* NbTiN$_2$ (space group P4/mmm), under biaxial strain of +1.6% in the (001) plane, other dimensions fixed: mBEEF density of electronic states g(E) within roughly 0.2 eV on either side of the Fermi level 0.472 states/eV per atom, Fermi-surface average of v$_F$ 7.801 10⁵ m/s, ⟨σ$_∥$⟩ (tension positive) 11.14 GPa
* Ti$_2$CuSb$_3$ (space group P-4m2), [100], [001] shear strain component = +1.8%: PBEsol density of electronic states g(E) within roughly 0.2 eV on either side of the Fermi level 0.771 states/eV per atom, strain energy per atom 0.990 meV per atom, shear stress 0.927 GPa
* PtFe$_3$Hf$_4$ (space group Pmmm): mBEEF density of electronic states g(E) within roughly 0.2 eV on either side of the Fermi level 0.508 states/eV per atom, spin polarisation near the Fermi level 40.63 %, largest local magnetic moment (spin contribution) 1.345 μB
* SbGa$_4$PAs$_4$ (space group R3m): r2SCAN density of electronic states g(E) within roughly 0.2 eV on either side of the Fermi level 0.296 states/eV per atom
* Pt$_3$Zr (space group Pm-3m), at the lattice parameters of LaPt$_3$: OFR2 density of electronic states g(E) within roughly 0.2 eV on either side of the Fermi level 0.274 states/eV per atom, Fermi-surface average of v$_F$ 2.688 10⁵ m/s
* Y$_5$CSe$_4$ (space group I4/m): LDA density of electronic states g(E) within roughly 0.2 eV on either side of the Fermi level 0.419 states/eV per atom
* AlCo$_2$ (space group P6$_3$/mmc), at the lattice parameters of Pd$_2$Al: PBEsol density of electronic states g(E) within roughly 0.2 eV on either side of the Fermi level 2.086 states/eV per atom, spin polarisation near the Fermi level -77.66 %, largest local magnetic moment (spin contribution) 1.686 μB
* Au$_3$Cu$_2$La$_2$ (space group C2/m), at 1 gigapascals: r2SCAN density of electronic states g(E) within roughly 0.2 eV on either side of the Fermi level 0.561 states/eV per atom
* CrFeSi2 (space group Fm-3m): PBEsol+SOC density of electronic states g(E) within roughly 0.2 eV on either side of the Fermi level 1.159 states/eV per atom, largest local magnetic moment (spin contribution) 0.823 μB, magnitude of the largest atomic orbital magnetic moment 0.017 μB
* W$_2$CrTaC$_3$ (space group R3m), at 3 gigapascals: r2SCAN density of electronic states g(E) within roughly 0.2 eV on either side of the Fermi level 0.513 states/eV per atom
* Ti2TaV3C4 (space group P-3m1), at 12 GPa: r2SCAN density of electronic states g(E) within roughly 0.2 eV on either side of the Fermi level 0.430 states/eV per atom, spin polarisation near the Fermi level 13.66 %, largest local magnetic moment (spin contribution) 0.749 μB
* GaZr$_4$Si (space group I422), at 6 gigapascals: LDA density of electronic states g(E) within roughly 0.2 eV on either side of the Fermi level 0.742 states/eV per atom
* Mg2Ni2Ga3 (space group C2/m): TM density of electronic states g(E) within roughly 0.2 eV on either side of the Fermi level 0.302 states/eV per atom
* ZrS (space group P4/nmm), +1.5% biaxial strain in the (110) plane: LDA density of electronic states g(E) within roughly 0.2 eV on either side of the Fermi level 0.739 states/eV per atom, Fermi-surface average of v$_F$ 4.330 10⁵ m/s
* LiCu$_2$Sc$_3$ (space group P4/mmm): r²SCAN+SOC density of electronic states g(E) within roughly 0.2 eV on either side of the Fermi level 0.777 states/eV per atom
* Co$_6$MnTi (space group P4/mmm): PBEsol density of electronic states g(E) within roughly 0.2 eV on either side of the Fermi level 1.216 states/eV per atom, largest local magnetic moment (spin contribution) 1.630 μB
* Hf3Ti3CoSeS (space group P-6), -0.8% biaxial strain in the (0001) plane: HISS+SOC density of electronic states g(E) within roughly 0.2 eV on either side of the Fermi level 0.378 states/eV per atom
* Ni$_5$Mo (space group P-62m): PBEsol+SOC density of electronic states g(E) within roughly 0.2 eV on either side of the Fermi level 1.145 states/eV per atom
* Al$_2$Ag$_4$Y$_3$ (space group C2/m): r²SCAN+SOC density of electronic states g(E) within roughly 0.2 eV on either side of the Fermi level 0.600 states/eV per atom
* Cd$_8$Mg (space group I4/mmm): mBEEF density of electronic states g(E) within roughly 0.2 eV on either side of the Fermi level 0.344 states/eV per atom
* Ag$_3$Ru$_4$Ir (space group P3m1): PBEsol density of electronic states g(E) within roughly 0.2 eV on either side of the Fermi level 0.715 states/eV per atom
* Zn$_4$Sr$_2$GeSi$_3$ (space group P-4m2), (001) biaxial strain, ε = +2%: PBEsol+D3 density of electronic states g(E) within roughly 0.2 eV on either side of the Fermi level 0.253 states/eV per atom
* Hf5Ta (space group P-62m): WC density of electronic states g(E) within roughly 0.2 eV on either side of the Fermi level 1.256 states/eV per atom
* alpha-tungsten: PBEsol density of electronic states g(E) within roughly 0.2 eV on either side of the Fermi level 0.461 states/eV per atom, Fermi-surface average of v$_F$ 8.064 10⁵ m/s